{"compound": "Na2AgInBr6", "space_group": "R3", "method": "r2SCAN with spin–orbit coupling", "spin splitting ΔEVB [meV]": 23, "conduction-band spin splitting [meV]": 0.00}
{"compound": "C4H12N6O4S2", "space_group": "C2/c", "method": "r2SCAN with spin–orbit coupling", "spin splitting ΔEVB [meV]": 0.00, "α (VB spin splitting) [eV Å]": 0.00, "conduction-band spin splitting [meV]": 0.00, "k-linear conduction-band spin-splitting coefficient [eV Å]": 0.00}